DFT (r2SCAN) predicts that AlMn2Y (space group No. 26) has a mean atomic volume of 19.2 Å³/atom. r²SCAN+rVV10 predicts that AuLaSSb (space group No. 166) has a mean ε2 over 800–2500 nm (interband only, no Drude term) of 13.